DFT results

Task: estimate the r²SCAN result for La2AlGe2 (Immm).
Answer: density ρ 6.08 g/cm^3, signed distance to the hull of all other phases (positive above) 74 meV per atom, atomisation energy per atom 4.63 eV atom⁻¹ and N(EF) 0.39 per eV per atom

Q: What does r²SCAN give for CuGaGeS4 (I-4)?
A: The density ρ is 3.93 g/cm^3, the signed distance to the hull of all other phases (positive above) is 2 meV per atom and the atomisation energy per atom is 3.78 eV atom⁻¹.
Experiment gives CuGaGeS4 (tetragonal) a density of 3.83 g/cm³ (directly measured).